Simulation summary

Calculations on D019 WIr3 (P63/mmc) (+1.6% biaxial strain in the (11-20) plane, other dimensions held) with mBEEF yield a calculated electronic band gap of 0.00 eV.

With DFT-LDA, we obtain for tetragonal Hf-Ir-Pd compound Hf5Ir4Pd (P4/mmm) a calculated electronic band gap of 0.00 eV.